First-principles data

Experimentally, Mo3Si (Pm-3n) has a formation enthalpy of -113 kJ/mol. Calculations on Mo3Si (I4/mcm) with r2SCAN yield a formation energy of -0.04 eV/atom. Calculations on Mn6MoO12 (R-3) with r2SCAN yield a volume per atom of 10.2 Å³/atom. Calculations on ordered NaCd0.5Zn0.5Br2 (I-42m) with HSE06 yield a calculated band gap of 2.40 eV. With r2SCAN+rVV10, we obtain for CrTeI (P2_1/m) a density ρ of 5.72 g/cm³, a formation energy with respect to competing phases of -5 meV per atom and an atomisation energy per atom of 3.11 eV/atom.